Within PBEsol on HSE06 geometries, C on O's site next to Si on Zr's site in monoclinic ZrO2 (P21/c) (charge -1, spin 1/2, on the O site with 4 Zr at a mean 2.21 Å, about C1 symmetry, nucleus: Zr with 6 O at 2.03 to 2.35 Å and 1 C at 2.35 Å, 2.35 Å from the atom with the most spin) (remark: this charge is never the stable one; the isotropic part is numerically unsure by about 3 MHz; the isotropic part lacks core polarization) is found to have an isotropic ⁹¹Zr hyperfine coupling a of -12.2 MHz.